We ran r²SCAN on CaYIrGe2 (C2/m) and found that its shortest Ir–Ge distance is 2.46 angstrom, its shortest Y–Ge distance is 2.99 angstrom and its shortest Ca–Ge distance is 3.06 angstrom.
We ran r2SCAN+rVV10 on tetragonal HoNaCs2I6 (I4/m) and found that its ab-plane hole mass is 2.7 mₑ and its hole effective mass along the c axis is 0.99 mₑ.